DFT results

compound; system; method; remark; result
amorphous Al2O3 surface bearing 7.2 OH groups per nm²; "reaction O-H* + MoO2Br2 → O-MoO2Br* + HBr at a full inhibitor layer of (dimethylamino)trimethylsilane (bound by SiMe3(NMe2) + H* → SiC3H9* + C2H7N; 2.7 per nm²), less one molecule per cell,, 1.11 nm² cell, gas at 10 Pa"; transition-state theory on r²SCAN+rVV10; "not checked against measurements; one patch of a glass that a learned potential made; the slab has a lower form; with estimated vibrations"; "lg(k_des/s⁻¹) for gaseous product desorption, T = 400 °C 12.4; log10 of the reactive sticking coefficient at 400 °C 0.0"
methylated a-SiO2 representing SiOCH, with surface densities of 2.8 nm⁻² for Si-CH3 and 1.4 nm⁻² for OH; reaction O-H* + Si3H8 → O-SiH(SiH3)2* + H2, 1.45 nm² cell, gas at 10 Pa; transition-state theory on ωB97M-V//r²SCAN+rVV10; "not checked against measurements; one patch of a glass that a learned potential made; the slab may have a lower form"; lg(k_des/s⁻¹) for gaseous product desorption, T = 250 °C 12.7
NH2/NH-terminated amorphous Si3N4 (4.3 NH2/nm², 4.3 NH/nm²); "reaction [C2F3O2]* + Mo(CO)6 → [C2F3O2]Mo(CO)5* + CO at a full inhibitor layer of CF3COOH (bound by CF3COOH + NH2* → C2O2F3* + NH3; 3.4 per nm²), less one molecule per cell,, 1.16 nm² cell, gas at 10 Pa"; transition-state theory on r²SCAN+rVV10; "not checked against measurements; its edge-sharing tetrahedra may be unusually reactive; one patch of a glass that a learned potential made; the slab has a lower form; with estimated vibrations"; "lg(k_des/s⁻¹) for gaseous product desorption, T = 250 °C 13.0; log10 of the reactive sticking coefficient at 250 °C -12.0"
bare Ru(0001); "reaction C6H6N* + H2 → aniline + H* at a full inhibitor layer of aniline (bound by aniline → C6H6N* + ½ H2; 1.9 per nm²), 1.57 nm² cell, gas at 10 Pa"; transition-state theory on r²SCAN+rVV10; this method missed its lab check on layers' densities and losses; "lg(k_des/s⁻¹) for gaseous product desorption, T = 250 °C -8.0; log10 of the reactive sticking coefficient at 250 °C -15.5"
amorphous TiO2 surface bearing 4.1 OH groups per nm²; reaction O-H* + MoCp2H2 → O-MoH(C5H5)2* + H2 (MoCp2H2 = bis(cyclopentadienyl)dihydridomolybdenum), 1.46 nm² cell, gas at 10 Pa; transition-state theory on HSE06-D3(BJ)//r²SCAN+rVV10; "not checked against measurements; one patch of a glass that a learned potential made"; lg(k_des/s⁻¹) for gaseous product desorption, T = 250 °C 12.4
Si(100)-(2×1):H with one H per dimer atom; reaction Si-H* + HfCp2Cl2 → Si-Cl* + HfH(C5H5)2Cl (HfCp2Cl2 = dichlorobis(cyclopentadienyl)hafnium), 1.18 nm² cell, gas at 10 Pa; transition-state theory on ωB97M-V//r²SCAN+rVV10; not checked against measurements; lg(k_des/s⁻¹) for gaseous product desorption, T = 250 °C 12.9
hydroxylated m-ZrO2(-111) with 4.5 bridging OH/nm²; "reaction C6H6N* + H* → aniline at a full inhibitor layer of aniline (bound by aniline + OH* → C6H6N* + H2O; 2.3 per nm²), 1.33 nm² cell"; transition-state theory on r²SCAN+rVV10; this method missed its lab check on layers' densities and losses; lg(k_des/s⁻¹) for gaseous product desorption, T = 250 °C 2.5
clean molybdenum (110) surface; "reaction C5H7O2* + H2 → Hacac + H* at a full inhibitor layer of acetylacetone (enol) (bound by Hacac → C5H7O2* + ½ H2; 3.3 per nm²), 1.54 nm² cell, gas at 10 Pa"; transition-state theory on r²SCAN+rVV10; this method missed its lab check on layers' densities and losses; "lg(k_des/s⁻¹) for gaseous product desorption, T = 250 °C 11.1; log10 of the reactive sticking coefficient at 250 °C -9.3"
AlN(0001) with 3/4 ML NH2 and 1/4 ML NH3 on the top-layer Al atoms; reaction N-H* + Ru(acac)2(CO)2 → N-Ru(acac)(CO)2* + Hacac (Ru(acac)2(CO)2 = bis(acetylacetonato)dicarbonylruthenium), 1.00 nm² cell, gas at 10 Pa; transition-state theory on optB88-vdW//r²SCAN+rVV10; "not checked against measurements; the polar slab has an unscreened field"; lg(k_des/s⁻¹) for gaseous product desorption, T = 250 °C 12.1
amorphous Ta2O5 with 4.7 OH per nm²; "reaction C4H9S* + H2 → BuSH + H* at a full inhibitor layer of butanethiol (bound by BuSH + OH* → C4H9S* + H2O; 3.1 per nm²), 1.27 nm² cell, gas at 10 Pa"; transition-state theory on r²SCAN+rVV10; "this method missed its lab check on layers' densities and losses; one patch of a glass that a learned potential made; the slab has a lower form"; "lg(k_des/s⁻¹) for gaseous product desorption, T = 250 °C 11.0; log10 of the reactive sticking coefficient at 250 °C -13.8"
amorphous HfO2 with 6.7 OH per nm²; "reaction C2H5O* + H2O → EtOH + OH* at a full inhibitor layer of ethanol (bound by EtOH + OH* → C2H5O* + H2O; 5.9 per nm²), 1.19 nm² cell, gas at 10 Pa"; transition-state theory on r²SCAN+rVV10; "this method missed its lab check on layers' densities and losses; one patch of a glass that a learned potential made; the reference surface relaxed to a lower form"; "lg(k_des/s⁻¹) for gaseous product desorption, T = 250 °C 11.9; log10 of the reactive sticking coefficient at 250 °C -0.5"
amorphous InGaZnO4 surface bearing 6.9 OH groups per nm²; "reaction C6H6N* + H* → aniline at a full inhibitor layer of aniline (bound by aniline + OH* → C6H6N* + H2O; 4.3 per nm²), 1.16 nm² cell"; transition-state theory on r²SCAN+rVV10; "this method missed its lab check on layers' densities and losses; one patch of a glass that a learned potential made; the slab has a lower form"; lg(k_des/s⁻¹) for gaseous product desorption, T = 250 °C 10.7